DFT results

Crystal	Space group	System	Functional	Remark	Result
PdNi3Si4	Pm	+2% uniaxial strain along [001], other dimensions held	PBEsol	-	E_strained − E_unstrained 3.610 meV/atom; applied uniaxial stress (σ > 0 for tension) 4.524 GPa
Mn3Fe3Ni4	P4/mmm	+1.2% strain applied along the [110] axis	MEAM (force field)	-	E_strained − E_unstrained 0.421 meV/atom; applied uniaxial stress (σ > 0 for tension) 0.983 GPa
ordered WSe0.25S1.75	Cm	under biaxial strain of -2% in the (100) plane	PET-OMat-S+D3(BJ) (machine-learned potential)	-	E_strained − E_unstrained 12.43 meV/atom; direction-averaged in-plane stress σip (positive for tension) -5.738 GPa
Ga	Cmce	under biaxial strain of +1% in the (100) plane	SevenNet-0 (machine-learned potential)	doubtful: it relaxed to a cell whose proportions differ from the given one's by over 8%	E_strained − E_unstrained 0.357 meV/atom; direction-averaged in-plane stress σip (positive for tension) 0.302 GPa
Pb4S2SeTe	Cmmm	under uniaxial strain of +2% in the [010] direction, other dimensions fixed	PBE	-	E_strained − E_unstrained 4.058 meV/atom; applied uniaxial stress (σ > 0 for tension) 2.049 GPa
14H-SiC	-	+1.5% biaxial strain in (10-10), no Poisson relaxation	CHGNet 0.3.0 (machine-learned potential)	-	E_strained − E_unstrained 6.542 meV/atom; direction-averaged in-plane stress σip (positive for tension) 5.992 GPa
PbSrTi2O6	Fm-3m	+1% strain applied along the [001] axis	PBEsol	-	E_strained − E_unstrained 0.901 meV/atom; applied uniaxial stress (σ > 0 for tension) 2.599 GPa
RuW7	Im-3m	under uniaxial strain of +1.6% in the [111] direction, other dimensions fixed	CHGNet 0.3.0 (machine-learned potential)	-	E_strained − E_unstrained 5.417 meV/atom; applied uniaxial stress (σ > 0 for tension) 7.138 GPa
Zr2Al	I4/mcm	+0.8% biaxial strain in the (001) plane	EAM (force field)	-	E_strained − E_unstrained 0.749 meV/atom; direction-averaged in-plane stress σip (positive for tension) 0.699 GPa
ScCuTe2	P3m1	-1% strain applied along the [11-20] axis	PBE	-	E_strained − E_unstrained 0.550 meV/atom; applied uniaxial stress (σ > 0 for tension) -0.640 GPa
NbMoCo6	P-6m2	-2.4% uniaxial strain along [11-20]	PET-OMat-S (machine-learned potential)	-	E_strained − E_unstrained 6.948 meV/atom; applied uniaxial stress (σ > 0 for tension) -8.036 GPa
LaAgPb5	P4/mmm	+1.5% biaxial strain in the (001) plane, other dimensions held	PBE	doubtful	E_strained − E_unstrained 3.719 meV/atom
AgCuBr2	R3m	+0.75% uniaxial strain along [0001]	GFN1-xTB (tight binding)	-	E_strained − E_unstrained 0.165 meV/atom; applied uniaxial stress (σ > 0 for tension) 0.262 GPa
Li2SbNbO6	R-3	+0.75% strain applied along the [0001] axis	PBE	-	E_strained − E_unstrained 0.335 meV/atom; applied uniaxial stress (σ > 0 for tension) 1.263 GPa
GeSe	-	free-standing 2D crystal, ε_biax = +3% in plane	PBEsol	-	E_strained − E_unstrained 13.01 meV/atom; mean in-plane 2D stress (positive = tensile) 1.705 N/m
Au4In7Sb	Amm2	+1.5% uniaxial strain along [010]	PET-OMAD-S (machine-learned potential)	-	E_strained − E_unstrained 0.543 meV/atom; applied uniaxial stress (σ > 0 for tension) 0.518 GPa
Ti4Co5Pt	P4/mmm	under biaxial strain of +2% in the (001) plane	PBE	doubtful	E_strained − E_unstrained 9.384 meV/atom
hexagonal InN	-	under biaxial strain of +0.75% in the (0001) plane	LAK	-	E_strained − E_unstrained 1.220 meV/atom; direction-averaged in-plane stress σip (positive for tension) 1.740 GPa
ordered W0.5Mo0.5O3	P4mm	under biaxial strain of +2% in the (001) plane	r²SCAN	-	E_strained − E_unstrained 14.66 meV/atom; direction-averaged in-plane stress σip (positive for tension) 8.598 GPa
PdNiGeSi	Pmn21	+4.5% biaxial strain in the (001) plane, other dimensions held	PET-OMAD-S (machine-learned potential)	-	E_strained − E_unstrained 53.92 meV/atom; direction-averaged in-plane stress σip (positive for tension) 12.38 GPa
CsGaTe2	C2/c	-3% biaxial strain in (010), no Poisson relaxation	PBEsol	-	E_strained − E_unstrained 11.33 meV/atom; direction-averaged in-plane stress σip (positive for tension) -1.590 GPa
Cs2Pb2Br3I3	Cmmm	under biaxial strain of +0.75% in the (010) plane	SevenNet-0 (machine-learned potential)	-	E_strained − E_unstrained 0.707 meV/atom; direction-averaged in-plane stress σip (positive for tension) 0.313 GPa
SnSi2Ge3	P3m1	+1% strain applied along the [0001] axis	GFN1-xTB (tight binding)	-	E_strained − E_unstrained 0.827 meV/atom; applied uniaxial stress (σ > 0 for tension) 1.056 GPa
hexagonal diamond Si	P63/mmc	-0.75% biaxial strain in the (0001) plane	r²SCAN	-	E_strained − E_unstrained 1.763 meV/atom; direction-averaged in-plane stress σip (positive for tension) -1.862 GPa